CoRu₃ (P-6m2), (10-11) face, terminated by Co over Ru by r²SCAN => work function Φ 4.85 eV
Y₃Zn₃Al₂ (Cmcm), (100) face, terminated by Y₃Zn₃Al₂ over Y₃Zn₃Al₂ by r²SCAN => γ_surf 1.34 J m⁻²
K₃Mo₂Br₉ (P6₃/m), (0001) face, terminated by K over 3 Br by r²SCAN+U+rVV10 => shift of the outer K atoms toward the vacuum, relative to the slab midplane -0.67 Å
Ba3InRu2O9 (P63/mmc), (0001) surface, ending in half a plane of In over 3 O, from the bulk band edges by r²SCAN => electron affinity (EA) 4.30 eV
Y₂TiVO₆ (P2₁/c), (010) face, terminated by O over O and Y by r²SCAN+U => atom-projected moment m of the V atoms closest to the surface 2.03 μ_B
half-Heusler TaRuSb, (100) face, terminated by half a layer of Ru over TaSb by r²SCAN => γ_surf 2.29 J m⁻²
BaMgTe₂ (Pnma), nitrogen-for-tellurium substitution, site 4c at 0.13 0.25 0.75 by HSE (remark: further charges may be stable) => (+/−) level relative to the valence band maximum 0.42 eV, (+/−) level's depth below the conduction band minimum 1.53 eV
HfSnSe₄ (C2/m) by r²SCAN+rVV10 => energy per unit area required to peel a layer from the bulk 16.7 meV Å⁻², exfoliation energy per atom 70 meV/atom, interlayer binding energy for an energetically more favourable stacking 17.5 meV Å⁻², monolayer density of states at the Fermi level 0.10 per eV per atom, monolayer band overlap 0.05 eV